Calculated properties

Task: estimate the r2SCAN result for Sc3VRu4 (P4/mmm).
Answer: mean interband ε2 from 800 to 2500 nm 29

Task: estimate the r2SCAN result for La3Ni4P4 (Immm).
Answer: permittivity at 633 nm (ε1) 3.3 and permittivity at 633 nm (ε2) 13